Simulation summary

| Compound | Symmetry | System | Theory | Remark | CBM effective mass [m₀] | experimental value |
|---|---|---|---|---|---|---|
| Ag2TaSbO6 | R-3 | - | r²SCAN | doubtful | 0.46 | - |
| Al2MgO6Sn | P-3m1, #164 | (0001) biaxial strain, ε = -3% | PBE+D3(BJ) | doubtful: the gap is so narrow that the bands may be inverted | 0.42 | - |
| Lu2O9Sc3Y | P3m1, #156 | - | PBEsol | - | 1.36 | - |
| Ge3N4 | Fd-3m, #227 | lattice fixed to that of Si3N4 | GLLB-SC | - | 0.38 | - |
| BiAs5Se2Te7 | - | sheet | PBEsol | - | 0.09 | - |
| β-Si3N4 | P63/m | +2.25% biaxial strain in the (11-20) plane, other dimensions held | PBEsol | - | 0.50 | Si3N4 (amorphous): electron mass = 0.5 m_e (film, approximate value) |
| ordered W0.75Mo0.25Se2 | Pmm2, #25 | +1.2% strain applied along the [010] axis | GFN1-xTB (tight binding) | - | 0.70 | - |
| N8Si5Zr | I-4, #82 | - | GFN1-xTB (tight binding) | - | 4.13 | - |